N vacancy in ZnGaON (space group Pca21) was studied in r2SCAN with HSE06 band edges (remark: further charges may be stable), where its zero phonon line (electron capture at charge +3) equals 1.95 eV, its relaxation energy (electron capture at charge +3) equals 0.91 eV, its mean phonon energy (electron capture at charge +3) equals 35 meV, its lower bound on the Huang Rhys factor (electron capture at charge +3) equals 26.5, its classical barrier to nonradiative capture (electron capture at charge +3) equals 0.29 eV and its emission peak if radiative (electron capture at charge +3) equals 1.04 eV.
A (10-10) slab of ScFeGe (scandium iron germanide) (space group P-62m, #189) (Sc-terminated, with Ge beneath) was studied in DFT (r2SCAN), where its work function equals 3.14 eV.
Within hybrid DFT (HSE06), a (110) slab of Sr$_{3}$LaP$_{3}$ (strontium lanthanum phosphide) (space group P2$_{1}$3, #198) (P-terminated, with SrLaP$_{2}$ beneath, from the bulk band edges) is found to have an electron affinity of 2.21 eV.
Within DFT (r2SCAN), an intermetallic MnPd$_{3}$Pt$_{2}$(131) slab (space group Cmmm, #65) (MnPd$_{3}$Pt$_{2}$-terminated, with MnPd$_{3}$Pt$_{2}$ beneath) is found to have a moment within spheres of topmost atoms (Mn) of 4.26 μB.